Calculated properties

LaN2OTa (#11), N-site C (C_N) (4-fold site), substituted fraction x = 1/12 | PBEsol | net spin moment of the cell 1 μB | largest spin moment on one atom 0.399 μB
Rb4Zn2PbSn (Amm2), neutral Sn vacancy, 32-atom cell | r²SCAN+rVV10 (remark: doubtful: the moment doesn't fit the electron count, so bands are partly filled on this k-mesh) | net spin moment of the cell 1.264 μB | largest spin moment on one atom 0.049 μB
dizinc titanate (#74), Zn-site Ga (Ga_Zn) (4-fold site), substituted fraction x = 1/8 | PBEsol+U (remark: doubtful) | net spin moment of the cell 0.496 μB | largest spin moment on one atom 0.336 μB
CaF6Mn (#225), Ca-site Sb (Sb_Ca), substituted fraction x = 1/4 | LDA | net spin moment of the cell 15 μB | largest spin moment on one atom 3.054 μB
BeCu2I4 (#121), neutral vacant Be site (Va_Be), 35 atoms/cell | HSE06 (remark: doubtful) | net spin moment of the cell 2 μB
AlGa2InP4 (#156), neutral vacant Ga site (Va_Ga) (site 1 of 2), 32 atoms/cell | LDA | net spin moment of the cell 0.900 μB | largest spin moment on one atom 0.140 μB
rocksalt tin monotelluride, Sn-site W (W_Sn), substituted fraction x = 1/16 | WC (remark: doubtful: the moment doesn't fit the electron count, so bands are partly filled on this k-mesh) | net spin moment of the cell 3.037 μB | largest spin moment on one atom 2.769 μB
AlGaMnO4 (#63), neutral Ga antisite on the Mn site (Ga_Mn), 28 atoms/cell | r²SCAN+rVV10 (remark: not the ground state; doubtful: the moment doesn't fit the electron count, so bands are partly filled on this k-mesh) | net spin moment of the cell 15 μB | largest spin moment on one atom 4.398 μB
Ni2O6SrTe (#146), neutral interstitial Cu (Cu_i), 40 atoms/cell | PBEsol | net spin moment of the cell 0.926 μB | largest spin moment on one atom 1.278 μB
dimagnesium titanate (#91), Ti-site Ga (Ga_Ti), substituted fraction x = 1/4 | vdW-DF-C09 | net spin moment of the cell 1 μB | largest spin moment on one atom 0.268 μB
AlCoMn2 (#216), Co-site Pd (Pd_Co), substituted fraction x = 1/8 | MS0 (remark: doubtful: the run may have ended in a false, metastable or unconverged electronic or spin state) | net spin moment of the cell 65 μB | largest spin moment on one atom 3.635 μB
MoS2Te2W, S-site As (As_S) (next to 1 Mo and 2 W) in a sheet, substituted fraction x = 1/12 | PBEsol | net spin moment of the cell 0.998 μB | largest spin moment on one atom 0.154 μB
HfO8Si2Ti (#8), neutral vacant O site (Va_O) (site 3 of 8), 36 atoms/cell | PBEsol (remark: doubtful: the cell isn't fully relaxed) | net spin moment of the cell 2 μB | largest spin moment on one atom 0.784 μB
Ba2LaTaO6 (R-3), Eu substituting for La, 1 in 4 | MVS | net spin moment of the cell 6 μB | largest spin moment on one atom 5.914 μB
Ba3O9W2 (#167), W-site Al (Al_W), substituted fraction x = 1/4 | SCAN+rVV10 | net spin moment of the cell 3 μB | largest spin moment on one atom 0.626 μB
B3 beryllium telluride, Be-site Cr (Cr_Be), substituted fraction x = 1/27 | TASK | net spin moment of the cell 4.011 μB | largest spin moment on one atom 4.034 μB
AsBeHSr (#156), neutral vacant As site (Va_As), 36 atoms/cell | LDA (remark: doubtful) | net spin moment of the cell 0.009 μB | largest spin moment on one atom 0.000 μB
Cd2SeTe (#25), Se-site Bi (Bi_Se) (site 2 of 3), substituted fraction x = 1/6 | r²SCAN (remark: doubtful) | net spin moment of the cell 0.333 μB | largest spin moment on one atom 0.101 μB
Br6CsMnSc (#149), Br-site Cl (Cl_Br), Cl doping level: 16.7% | PBEsol | net spin moment of the cell 5 μB | largest spin moment on one atom 4.408 μB
F5H2K2OV (#15), neutral vacant O site (Va_O), 44 atoms/cell | r²SCAN+D3(BJ) | net spin moment of the cell 8 μB | largest spin moment on one atom 1.619 μB
MoSi2-type AlAu2, Al-site Mo (Mo_Al), substituted fraction x = 1/9 | MGGAC (remark: doubtful) | net spin moment of the cell 1.314 μB
iron thioindate (#121), neutral S interstitial (S_i), 35 atoms/cell | r²SCAN+rVV10 | net spin moment of the cell 20 μB | largest spin moment on one atom 3.378 μB
RbKAuP (Amm2), Si substituting for P (4-fold site), 1 in 8 | vdW-DF2 | net spin moment of the cell 1 μB | largest spin moment on one atom 0.381 μB
t-hafnium dioxide, Hf-site Co (Co_Hf), Co doping level: 6.25% | PBEsol | net spin moment of the cell 5 μB | largest spin moment on one atom 2.995 μB
GaN7Sc6 (#139), N-site C (C_N) (site 1 of 4), C doping level: 14.3% | r²SCAN (remark: doubtful) | net spin moment of the cell 0.109 μB | largest spin moment on one atom 0.078 μB
NbCrP (P31m), As substituting for P (next to 6 Cr and 3 Nb), 1 in 9 | HSEsol (remark: doubtful: a missing or small moment may come from starting with too little spin, or none) | net spin moment of the cell 0.000 μB | largest spin moment on one atom 0.001 μB
F6GaNiTl (#149), neutral interstitial Li (Li_i), 27 atoms/cell | mBEEF | net spin moment of the cell 5 μB | largest spin moment on one atom 1.535 μB
arsenic(III) selenide (#12), As-site Mn (Mn_As) (6-fold site), substituted fraction x = 1/12 | r²SCAN+rVV10 | net spin moment of the cell 4 μB | largest spin moment on one atom 3.886 μB
beta-TeO3, Au substituting for Te, 12.5% Au doping | PBEsol (remark: doubtful) | net spin moment of the cell 0.409 μB | largest spin moment on one atom 0.046 μB
SrV2P4O14 (P-1), Sb substituting for P (site 1 of 2), 1 in 8 | r²SCAN | net spin moment of the cell 8 μB | largest spin moment on one atom 1.861 μB
CoMn2O6, neutral vacant O site (Va_O) (next to 1 Co and 2 Mn) in a sheet, 27 atoms/cell | r²SCAN+rVV10 (remark: not the ground state) | net spin moment of the cell 21 μB | largest spin moment on one atom 2.672 μB
Sr2SnO4 (Cmce), Na substituting for Sr, 1 in 8 | vdW-DF | net spin moment of the cell 0.999 μB | largest spin moment on one atom 0.290 μB